- α-cristobalite SiO2(101) with 4.9 single silanols per nm², band of the rock of CH3 bonded to Ga (the higher in wavenumber of 2 such; 2 modes per cell) at the reacting site after the step Hf-O-H* + GaMe3 → Hf-O-GaMe2* + CH4 (earlier: HfCl4 binds at O-H and loses Cl as HCl, then H2O replaces the grafted group's Cl with OH, releasing HCl (three times)), 1.6 nm² cell: r²SCAN+rVV10 (remark: such values missed their lab check in r2SCAN+rVV10; the product may have lower forms) harmonic wavenumber of the band's lowest mode 751 cm-1, harmonic wavenumber of the band's highest mode 773 cm-1, harmonic wavenumber (as seen by a field normal to the surface) 767 cm-1, harmonic wavenumber (as seen by a field parallel to the surface) 754 cm-1